DFT results

| compound | symmetry | system | functional | film's refractive index n at 248 nm | film's extinction coefficient k at 248 nm |
|---|---|---|---|---|---|
| monoclinic ZrPb6O8 | P21/c | gap: HSE06, wavelength: 248, period: 100, width: 30, height: 180 | r2SCAN with the gap of HSE06, with independent particles | 2.78 | 1.59 |